DFT results

compound & system & method & remark & ground-state q_Bader(Ir) [e] & net Bader charge of the core-ionized iridium atom, core-hole charge included [e] \\
\hline
clean Ir(111) & surface Ir atom (bonded to H and 9 Ir; 0.1 Å above the adsorbate-free surface's top heavy atom) beside intact adsorbed GaMe3, 0.98 nm⁻² coverage & r²SCAN on r²SCAN+rVV10 geometries & at best metastable, as a reacted form is lower & 0.00 & -0.15 \\